First-principles data

We ran WC on KCdP in P$\bar{6}$m2 and found that its formation energy is -0.3 eV/atom.
We ran PBEsol on Ba$_2$InAlO$_5$ in Imma and found that its formation energy is -2.6 eV/atom.
We ran PBEsol on Hg$_4$STe$_3$ in Cm and found that its formation energy is -0.1 eV/atom.
When TlLiZn$_3$O$_4$ in Cm is calculated with r²SCAN+D4 (remark: doubtful: it includes the strain energy of another functional's geometry), the formation energy is -1.5 eV/atom.
When Be$_2$Mg$_2$Se$_3$S in Cm is calculated with HSE06 (remark: doubtful: it includes the strain energy of another functional's geometry), the formation energy is -1.2 eV/atom.
When FeSeS in Pmn2$_1$ is calculated with vdW-DF-C09, the formation energy is -0.6 eV/atom.
When CaIn$_3$ in Pm$\bar{3}$m is calculated with PBEsol+D3(BJ), the formation energy is -0.4 eV/atom.
We ran rMS-RPBEl on La$_3$Zn$_2$Ga in P4/mmm (remark: doubtful: it includes the strain energy of another functional's geometry) and found that its formation energy is -0.4 eV/atom.
When OsPdBi in F$\bar{4}$3m is calculated with PET-OMat-S (machine-learned potential), the formation energy is 0.8 eV/atom.
We ran rev-vdW-DF2 on V$_4$Se$_3$S$_5$ in Cm (remark: doubtful: it includes the strain energy of another functional's geometry) and found that its formation energy is -0.9 eV/atom.
We ran SevenNet-l3i5 (machine-learned potential) on PtAu$_5$ in Cmmm and found that its formation energy is 0.0 eV/atom.
When MnRu$_2$Bi in Fm$\bar{3}$m is calculated with r2SCAN, the formation energy is 0.1 eV/atom.
We ran PET-OMAD-S (machine-learned potential) on Al$_2$InGa$_2$As$_5$ in Cm and found that its formation energy is -0.3 eV/atom.
We ran HSE06 on Ti5Pt in Cmmm and found that its formation energy is -0.4 eV/atom.
When SrGa2O4 in P21/m is calculated with r2SCAN, the formation energy is -2.4 eV/atom.
When Ti$_6$Mn$_4$FeRu in I4/mmm is calculated with LDA (remark: doubtful: it includes the strain energy of another functional's geometry), the formation energy is -0.4 eV/atom.
We ran HSE06 on AuAgBi$_4$ in P4/mmm and found that its formation energy is 0.0 eV/atom.
When Cd$_3$ZnSTe$_3$ in Amm2 is calculated with PET-OMat-S (machine-learned potential), the formation energy is -0.5 eV/atom.
When Ge2Nb4GaSiSb4 in I-42m is calculated with PBEsol, the formation energy is -0.4 eV/atom.
We ran GAM on ScCu$_4$Sn in F$\bar{4}$3m and found that its formation energy is -0.2 eV/atom.
When CdHgZn$_2$Te$_4$ in Amm2 is calculated with r2SCAN, the formation energy is -0.5 eV/atom.
When TiSnS3Se in Pm is calculated with HSE06+D3(BJ), the formation energy is -1.0 eV/atom.
When CdHgBe$_2$Te$_4$ in P3m1 is calculated with PET-OMat-S (machine-learned potential), the formation energy is -0.2 eV/atom.
When W2IrCo in Pmmm is calculated with r²SCAN+rVV10, the formation energy is 0.0 eV/atom.